First-principles data

r2SCAN+U+rVV10 run on Cl6CsW in R-3, no. 148 finished: electric field gradient Vzz at Cl = 12.7 ×10²¹ V/m², η of the EFG at Cl = 0.29, abs(CQ) for Cl = 25.0 MHz, highest nuclear quadrupole resonance frequency of chlorine = 12.7 MHz
r2SCAN+U run on Mg(VO)2(PO4)2 in C2/m finished: average partial charge on magnesium by Bader partitioning = 1.78 e, average partial charge on vanadium by Bader partitioning = 2.19 e, average partial charge on phosphorus by Bader partitioning = 3.89 e, average partial charge on oxygen by Bader partitioning = -1.39 e
r2SCAN+rVV10 run on C16H14N2O4S in P-1, no. 2 finished: CBM effective mass = 14.00 m₀
r2SCAN+rVV10 run on AuCs2Pd2 in R-3m, no. 166 finished: average volume per atom = 40.0 Å³ per atom